Simulation summary

Q: What does PBEsol on HSE06 geometries give for a C dangling bond (backed by three Si) with added F (charge 0; 0.2 Å into the 4H-SiC from the interface at the C face (000-1) of 4H-SiC; nearest its centre are C at 0.7 Å, F at 0.7 Å and Si at 2.1 Å) in a stack of nitrided SiO2 layer on the basal faces of 4H-SiC (remark: atoms' shifts narrowly missed their lab check; one small model of the interface)?
A: The defect-induced initial-state C 1s core-level shift for one atom 0.7 Å from the defect center is 1.99 eV, the defect-induced initial-state Si 2p core-level shift for one atom 2.1 Å from the defect center is 0.05 eV, the defect-induced initial-state Si 2p core-level shift for one atom 2.2 Å from the defect center is 0.04 eV, the defect-induced initial-state Si 2p core-level shift for one atom 2.4 Å from the defect center is 0.08 eV, the defect-induced initial-state O 1s core-level shift for one atom 2.7 Å from the defect center is -0.22 eV and the initial-state O 1s core-electron binding energy shift (ΔCEBE) induced by the defect on one atom lying 2.9 Å from its centre, the lower in value of 2 classes at that radius is -0.13 eV.